Calculated properties

When LiCu2P2 (space group I4/mmm) is calculated with DFT (r2SCAN), the elastic stiffness constant C11 is 172 GPa, the elastic stiffness constant C12 is 36.4 GPa, the elastic stiffness constant C13 is 68.8 GPa, the elastic stiffness constant C33 is 224 GPa, the elastic stiffness constant C44 is 44.9 GPa and the elastic stiffness constant C66 is 14.4 GPa. When Sc2Al3Ge2 (space group C2/m) is calculated with DFT (r2SCAN), the elastic stiffness constant C11 is 196 GPa, the elastic stiffness constant C12 is 54.2 GPa, the elastic stiffness constant C13 is 37.2 GPa, the elastic stiffness constant C22 is 174 GPa, the elastic stiffness constant C23 is 66.0 GPa and the elastic stiffness constant C33 is 164 GPa. We ran r²SCAN+rVV10 on Sn3Se4 (space group C2/m) and found that its elastic stiffness constant C44 is 13.6 GPa, its elastic stiffness constant C55 is 19.3 GPa, its elastic stiffness constant C66 is 14.2 GPa, its elastic stiffness constant C15 is 0.3 GPa, its elastic stiffness constant C25 is -1.1 GPa and its elastic stiffness constant C35 is 9.4 GPa. We ran DFT (r2SCAN) on LaCr2P2 (space group I4/mmm) and found that its elastic stiffness constant C11 is 161 GPa, its elastic stiffness constant C12 is 32.6 GPa, its elastic stiffness constant C13 is 62.7 GPa, its elastic stiffness constant C33 is 119 GPa, its elastic stiffness constant C44 is 51.3 GPa and its elastic stiffness constant C66 is 54.5 GPa.